According to DFT-r2SCAN, a free-standing 1.12 nm thick (101) film of CuAl2 (I4/mcm) (18 atomic layers, both faces Al-terminated and cut 0.34 Å above the next Cu layer, with 4.3 F atoms/nm² adsorbed in an ordered layer on the top face) (remark: this method missed its lab check on elements' work functions) has a WF (avg. of top and bottom faces) of 5.06 eV. According to RPBE//r²SCAN+rVV10, the W(110) surface carrying 10.6 adsorbed bromine atoms per nm², with no termination before adsorption (0.85 nm² cell) (remark: r2SCAN+rVV10 missed its lab check on level shifts) has an electron work function of 4.62 eV and a change in surface work function compared with the surface before modification of -0.03 eV.